First-principles data

Q: What does HSE06 (relaxed in HSE06) give for an interstitial N2 molecule in a-InZnO with In:Zn = 1:2 (at a site beside a void where it rests at charge 0 as an N2 molecule, with N bonded to no metal, and N bonded to Zn at 2.29 Å, Fermi level at the conduction band minimum, against N2 gas) (remark: a learned potential made the glass; not checked against measurements; without dispersion; one site in one model)?
A: The formation energy in charge state 0 is 2.70 eV.

Q: What does ωB97X-D3(BJ) give for the reactant complex of the gas-phase protolysis Ir(acac)(CO)2 + CH3OH → Ir(CH3O)(CO)2 + Hacac (singlet; Hacac: acetylacetone (enol), acac: acetylacetonate)?
A: The entropy change from the isolated reactants at 298 K and 1 bar is -145.2 J/(mol K) and the Hirshfeld group charge Q of the atoms originating from the first reactant is -0.13 e.

Q: What does LAK on r2SCAN geometries give for an O atom (neighbours Zn at 1.94 Å (which has 3 O), Zn at 1.95 Å (4 O), In at 2.07 Å (6 O), Zn at 2.17 Å (5 O); 3.28 Å from the defect) at an O vacancy (charge +1; the missing O was bonded to 4 Zn; nearest metals Zn at 1.8 Å, Zn at 1.9 Å, Zn at 2.0 Å, Zn at 3.0 Å and Zn at 3.3 Å) in amorphous InGaZnO_x (In/Ga/Zn molar ratio 1/1/4) (remark: not checked against measurements; a learned potential made the glass; it may ionize in a larger cell; this form is never the stable one in HSE06)?
A: The Fermi contact coupling A_iso of ¹⁷O is -51.3 MHz, the ¹⁷O HFC tensor principal value of least magnitude is -45.1 MHz, the ¹⁷O hyperfine principal value (intermediate in magnitude) is -45.5 MHz and the principal ¹⁷O HFCC (largest in magnitude) is -63.3 MHz.

Task: estimate the r2SCAN+rVV10 result for zinc blende AlN doped with Zr on 12.5% of cation sites, charge-compensated by cation vacancies on 4.17% of cation sites (stress-free, one quasi-random Al40Zr6N48 cell) (remark: not checked against measurements).
Answer: a-axis lattice parameter 4.434 Å

Q: What does PBE0-D3(BJ) on r2SCAN+rVV10 geometries give for the reaction Si-N + HF → Si-F + H-N of one molecule with one Si-N bond in Si4O5N2 in non-crystalline form (at one 1.73 Å bond picked as typical, with the attacked Si bonded to 2 O and 2 N, and the leaving N to 3 Si at angles of 131° and 131° to the bond) (remark: a learned potential made the glass)?
A: The theoretical supercell bandgap at the Γ point prior to insertion of the molecule is 6.07 eV and the theoretical cell bandgap at the Γ point with the molecule adjacent, prior to reaction is 6.18 eV.

Q: What does CCSD(T)//ωB97X-D3(BJ) give for the gas-phase dissociative electron attachment e⁻ + HfCl(OMe)2 → HfCl(OMe)⁻ + OCH3 (remark: not checked against measurements)?
A: The thermodynamic threshold energy at 0 K is 4.32 eV.

Q: What does DFT-r2SCAN give for La4Al5Br2 (Cmmm) (r2SCAN structure, axes c < a < b)?
A: The specific Sharvin conductance, (001) plane is 0.192 ×10¹⁵ S/m², the specific Sharvin conductance, (100) plane is 0.122 ×10¹⁵ S/m², the specific Sharvin conductance, (010) plane is 0.127 ×10¹⁵ S/m², the specific Sharvin conductance, (110) plane is 0.135 ×10¹⁵ S/m², the specific Sharvin conductance, (101) plane is 0.189 ×10¹⁵ S/m² and the specific Sharvin conductance, (011) plane is 0.192 ×10¹⁵ S/m².

Q: What does r2SCAN ΔSCF on r2SCAN+rVV10 geometries give for a Cl atom (in ClSn; bonded to Sn, and to 2 Cu of the surface) of reacted SnCl4 (split into Cl2Sn (on Cu) and 2 × Cl (on Cu)) on clean Cu(111) (coverage 1.14 per nm²) (remark: its lab check passed, but had no case like this; other products may be lower)?
A: The binding energy of the Cl 2p3/2 photoemission line (zero at the Fermi level, calibrated using one measured line) is 198.28 eV.

Q: What does PBEsol on HSE06 geometries give for O-site N in bixbyite yttria (charge 0, spin 1/2, about C1 symmetry, nucleus: Y with 5 O at 2.22 to 2.33 Å and 1 N at 2.42 Å, 2.42 Å from the atom with the most spin) (remark: the isotropic part lacks core polarization)?
A: The isotropic part of the ⁸⁹Y hyperfine tensor is -16.8 MHz and the axial component b of the ⁸⁹Y hyperfine tensor (where A∥ = a + 2b) is -7.40 MHz.

Task: estimate the rev-vdW-DF2//r2SCAN+rVV10 result for the reaction C5H9O2* + H2 → tBuCOOH + H* at a full inhibitor layer of pivalic acid (bound by tBuCOOH + NH2* → C5H9O2* + NH3; 3.4 per nm²) on a-Si3N4 with an areal density of 4.3 per nm² for NH2 and 4.3 per nm² for NH (1.16 nm² cell) (remark: r2SCAN+rVV10 missed its lab check on layers' densities and losses; its edge-sharing tetrahedra may be unusually reactive; one patch of a glass that a learned potential made; the slab has a lower form).
Answer: ΔE_rxn (separated reactants → adsorbed products) 0.11 eV, reaction energy including product desorption, relative to the separated reactants 1.03 eV and product desorption energy 0.92 eV

Q: What does RPBE//rev-vdW-DF2 give for the reaction Co(CH3CH(CH2)NC(CH3)NCH(CH3)CH3)(iPr-amd)* → Co(iPr-amd)* + CH3CH(CH2)NC(CH3)NCH(CH3)CH3* on Co/Si-terminated CoSi(100) (iPr-amd: N,N'-diisopropylacetamidinate) (remark: the barrier may be far too high, as the path may not begin at the reactant's lowest pose; an earlier saddle may be higher; no saddle was found on the path)?
A: The E_max(proposed path) − E(adsorbed reactant) is 0.72 eV.

Task: estimate the ωB97M-V//ωB97X-D3(BJ) result for gaseous PdO(OH) (name: hydroxooxopalladium) (remark: not checked against measurements).
Answer: E(neutral) − E(anion) with both at the neutral equilibrium geometry 2.61 eV, adiabatic electron affinity 2.70 eV and anion vertical electron detachment energy (VEDE) 2.78 eV

Q: What does rev-vdW-DF2 give for MoOCl* dissociation to MoO* + Cl* over the hexagonal MoSi2(10-11) surface with Si termination (remark: this method puts whole depositions too far uphill)?
A: The reaction energy at infinite separation of the adsorbed species is 0.29 eV.

Task: estimate the optB88-vdW//rev-vdW-DF2 result for the reaction Ti(CH3CH(CH3)O)2(NH)* + H* → Ti(CH3CH(CH3)O)(NH)* + CH3CH(CH3)OH* on N/Ti-terminated TiN(100) (remark: the same calculation in rev-vdW-DF2 missed its lab check; the saddle is only one stage's, and another may be higher; DFT didn't follow the whole path).
Answer: reaction barrier referenced to the separately adsorbed reactants 1.59 eV

Task: estimate the a collision-limit estimate on ωB97M-V//PBE0-D3(BJ) result for the gas-phase reaction SnCpMe3 → SnMe3 + Cp (remark: not checked against measurements).
Answer: upper-bound log10 k(p→∞) at 200 °C, with k in s⁻¹ -7.3, upper-bound log10 k(p→∞) at 300 °C, with k in s⁻¹ -2.6 and upper-bound log10 k(p→∞) at 400 °C, with k in s⁻¹ 0.6

Q: What does DFT-HSE06 give for a P-site vacancy in indium(III) phosphide (charge +2, spin 1/2, about C3v symmetry, nucleus: P with 4 In at 2.51 to 2.59 Å, 2.51 Å from the atom with the most spin, mean of 6 alike) (remark: this charge is never the stable one; the isotropic part lacks core polarization)?
A: The ³¹P Fermi contact hyperfine constant is 7.64 MHz and the b(³¹P) (A∥ = a + 2b) is 4.74 MHz.

Task: estimate the harmonic transition-state theory on RPBE//rev-vdW-DF2 result for cyclo[C(CHCH)CHCHCHCH]* + * → cyclo[C(CCH)CHCHCHCH]* + H* over Mo(110).
Answer: decadic logarithm of the forward rate coefficient in s⁻¹ at 200 °C 7.5, decadic logarithm of the forward rate coefficient in s⁻¹ at 300 °C 8.4, decadic logarithm of the forward rate coefficient in s⁻¹ at 400 °C 9.1 and log10 of the site-normalized backward rate constant in s⁻¹ at unit coverages, 300 °C 4.3

Task: estimate the scalar-relativistic r2SCAN result for an isolated system of one neutral niobium atom and one neutral indium atom (lowest electronic state found, the interaction energy over the bare nuclei's repulsion) (remark: not checked against measurements).
Answer: screening function at an interatomic distance of 1.4 Å 0.00220, screening function at an interatomic distance of 1.5 Å 0.00159, screening function at an interatomic distance of 1.6 Å 0.00114, screening function at an interatomic distance of 1.8 Å 0.000550, screening function at an interatomic distance of 2 Å 0.000210 and screening function at an interatomic distance of 2.2 Å 4.83e-06

Task: estimate the LAK on r2SCAN geometries result for an In atom (bonded to 5 O at 2.04 to 2.23 Å) in amorphous In-Ga-Zn oxide (In:Ga:Zn = 4:2:3) (defect-free, quenched sample 2) (remark: such values missed their lab check, which had only other elements; a learned potential made the glass).
Answer: ¹¹⁵In quadrupolar coupling constant C_Q -156 MHz

Q: What does ωB97M-V//ωB97X-D3(BJ) (ωB97X-V for some structures) give for the post-reactive complex for RuF5 + AlH3 → RuHF4 + AlH2F (ligand exchange, gas phase) (quartet) (remark: not checked against measurements; a structure keeps a stray imaginary mode)?
A: The enthalpy relative to the separated reactants at 298 K is -456.8 kJ mol⁻¹.

Task: estimate the DFT-r2SCAN result for an O atom (bonded to 3 Ga; 2.83 Å from the defect) at an O vacancy holding two H (charge 0; as two H on metals; the missing O was bonded to 3 Ga; nearest metals Ga at 1.9 Å, Ga at 2.0 Å, Ga at 2.4 Å, Ga at 3.3 Å and Ga at 3.4 Å) in amorphous Ga-Zn-O with Ga:Zn = 2:1 (remark: not checked against measurements; a learned potential made the glass; with the core hole its sign may differ).
Answer: initial-state O 1s core-level binding energy shift relative to the O average in the defect-free film 0.86 eV and defect-induced initial-state shift in the O 1s binding energy of the same atom -0.09 eV

Task: estimate the LAK + Landauer transport result for the Σ35 (513)[11-2] symmetric tilt grain boundary in CsCl-type RuAl (remark: the same calculation in r2SCAN missed its lab check on pure metals' clean boundaries).
Answer: AR 1.29 fΩ m², 1 − T̄ (T̄ = mean electron transmission probability) 63.5 % and Landauer conductance per unit area 0.4933 ×10¹⁵ S/m²

Q: What does HSE06 + Boltzmann transport with a constant mean free path give for beta-copper monoselenide (r2SCAN structure, axes a < b < c) (remark: the same calculation in r2SCAN missed its lab check; so anisotropic that a polycrystal's value can lie far from the mean)?
A: The single-band carrier concentration at 295 K from the absolute value of the mean R_H is 1.08 ×10²² cm⁻³ and the Hall mobility μ_H at 295 K per nanometer of mean free path is 2.37 cm2/V·s.

Q: What does scalar-relativistic r2SCAN give for an isolated system of one neutral chlorine atom and one neutral bismuth atom (lowest electronic state found)?
A: The highest occupied orbital eigenvalue ε_H at 0.3 Å is -4.08 eV, the highest occupied orbital eigenvalue ε_H at 0.35 Å is -3.59 eV, the highest occupied orbital eigenvalue ε_H at 0.4 Å is -3.33 eV, the highest occupied orbital eigenvalue ε_H at 0.45 Å is -2.08 eV, the highest occupied orbital eigenvalue ε_H at 0.5 Å is -2.94 eV and the highest occupied orbital eigenvalue ε_H at 0.6 Å is -3.12 eV.